Simulation summary

| Formula | Symmetry | Case | Theory | Remark | Result |
|---|---|---|---|---|---|
| Ta13W3 | Amm2, #38 | neutral interstitial O (O_i), tantalum-rich, 32 atoms/cell | N12 | doubtful: it includes the strain energy of another functional's geometry | formation enthalpy -3.38 eV |
| BaSr3S4 | P4/mmm | (110) surface, 15.2 Å film | HSE06 | - | computed band gap 3.27 eV |
| CdS | R3m, #160 | Se dopant on a S site (Se_S) (site 3 of 3), substitution level 1/12 | PET-OMat-S (machine-learned potential) | - | substitutional energy 0.09 eV |
| Al4Ba3 | Immm, #71 | - | TASK | - | density of states within about 0.2 eV of the Fermi energy 0.744 states/eV per atom |